{"compound": "amorphous oxide with a metal composition of In:Ga:Zn = 5:1:6", "system": "In atom (neighbours O at 2.08, 2.11, 2.12, 2.23 and 2.23 Å; nearest metal Zn at 2.92 Å; 4.81 Å from the defect) at an O vacancy (charge +1; the missing O was bonded to 2 In, 1 Ga and 1 Zn; nearest metals Ga at 1.8 Å, In at 2.0 Å, Zn at 2.4 Å, In at 2.7 Å and In at 3.6 Å)", "method": "DFT-r2SCAN", "remark": "a learned potential made the glass; this form is never the stable one in HSE06", "site-projected s spin magnetisation (PAW sphere) [electrons]": 0.002, "α minus β p-electron population in the atom's PAW sphere [electrons]": 0.002, "spin-up minus spin-down d occupation in the atom's PAW sphere [electrons]": 0.001}
{"compound": "gallium arsenide", "system": "gallium-site antimony, charge state +1, 1 unpaired electron, free-carrier scattering neglected, defect concentration 1 × 10²⁰ cm⁻³", "method": "HSE06 (partly with r²SCAN force constants) + T-matrix and Boltzmann transport", "remark": "the same calculation in r2SCAN missed its lab check on dopants that give free carriers; the defect's scattering is probably a little low; leaves out scattering by the defect's spin or reorientation; from a small supercell, whose images affect the defect strongly", "lattice thermal conductivity reduction at room temperature [%]": 54, "excess thermal resistivity at room temperature [m K/kW]": 26}
{"compound": "amorphous oxide with a metal composition of In:Ga:Zn = 3:1:2", "system": "O atom (neighbours Zn at 1.84 Å (which has 4 O), In at 2.10 Å (5 O), In at 2.13 Å (5 O); 3.04 Å from the defect) at an O vacancy holding one H (charge +1; as H on metal; the missing O was bonded to 2 In and 2 Zn; nearest metals Zn at 1.9 Å, In at 2.1 Å, In at 2.9 Å, Zn at 3.1 Å and Ga at 3.1 Å)", "method": "DFT-r2SCAN", "remark": "such values missed their lab check; a learned potential made the glass", "¹⁷O quadrupole coupling constant (C_Q) [MHz]": 4.79, "electric-field-gradient (EFG) asymmetry η": 0.39}
{"compound": "the aqueous half-reaction [Mn(HO2)(H2O)5]²⁺ + e⁻ ⇌ [Mn(HO2)(H2O)5]⁺", "system": "ligand, in any protonation state: peroxide", "method": "ωB97M-V/C-PCM//B3LYP-D4 with no outer waters and a literature proton hydration energy", "remark": "the same calculation in ωB97M-V/SMD missed its lab check; spin-contaminated", "standard redox potential (vs. SHE) [V]": 1.45}
{"compound": "B3 aluminum phosphide", "system": "phosphorus-site chlorine, chemical potentials referenced to the elemental phases", "method": "DFT-HSE06", "remark": "not checked against measurements", "formation energy for EF in the middle of the band gap [eV]": 0.81, "most stable charge state with the Fermi level at midgap [e]": 2, "E_f(q = +2, EF = E_VBM) [eV]": -1.48, "E_f(q = +1, EF = E_VBM) [eV]": 0.31, "E_f(q = 0, EF = E_VBM) [eV]": 2.45}
{"compound": "copper (111) surface, bare before adsorption, with 4.6 × 10¹⁴ Br atoms/cm² adsorbed", "system": "surface area of 0.66 nm² per cell", "method": "r²SCAN+rVV10", "avg. Bader partial charge prior to modification, surface Cu binding 1 added Br [e]": -0.03, "mean net atomic charge (Bader) after modification, surface Cu with 1 added Br neighbors [e]": 0.12, "mean d(Cu–Cu) of intact back bonds, pre-modification, surface Cu receiving 1 added Br [Å]": 2.513, "dbb(Cu–Cu), mean over intact back bonds, after modification, surface Cu bonded to 1 added Br [Å]": 2.519}
{"compound": "gaseous CHF2CN", "system": "name: difluoroacetonitrile", "method": "B2GP-PLYP-D3(BJ)//ωB97X-D3(BJ)", "remark": "not checked against measurements; the ion is at best metastable", "vertical detachment energy of the anion (strongly elongated geometry) [eV]": 2.39}
{"compound": "β-gallium oxide", "space_group": "#12", "system": "gallium-site scandium, q = 0, 6-fold coordinated Ga site, host Ga–O bond lengths 1.94–2.07 Å", "method": "DFT-r2SCAN", "O Bader charge (mean of 3 atoms, 2.0 Å from defect centre) [e]": -1.31, "Bader charge of one O atom 2.1 Å from the defect center [e]": -1.33, "O Bader charge (mean of 2 atoms, 2.2 Å from defect centre) [e]": -1.33, "Ga Bader charge (mean of 2 atoms, 3.1 Å from defect centre) [e]": 2.00, "Ga Bader charge (mean of 2 atoms, 3.2 Å from defect centre) [e]": 2.00, "Ga Bader charge (mean of 3 atoms, 3.3 Å from defect centre) [e]": 1.91}